compound & symmetry & theory & wire-grid extinction ratio (ER) at λ = 365 nm [dB] & WGP transmission T (λ = 365 nm) [%] \\
\hline
LaBa$_{4}$O$_{5}$ & I4 & Meep, on r²SCAN & 0.4 & 95 \\
Mo5As4 & I4/m & Meep, on r²SCAN & 39.0 & 64 \\
Ga$_{2}$MgSc$_{2}$ & P4/mbm & Meep, on r²SCAN & 19.7 & 64 \\
FeHf$_{2}$Si$_{2}$ & C2/m & Meep, on r²SCAN & 28.9 & 65 \\
cubic Laves phase Rh$_{2}$Gd & - & Meep, on r²SCAN & 29.7 & 67 \\
Ru$_{2}$Ta & I4/mmm & Meep, on r²SCAN+rVV10 & 39.9 & 68 \\
Ti$_{2}$BaAs$_{2}$O & P4/mmm & Meep, on r²SCAN & 26.0 & 66 \\
BiPm$_{6}$O$_{12}$ & R-3 & Meep, on r²SCAN & 3.6 & 85 \\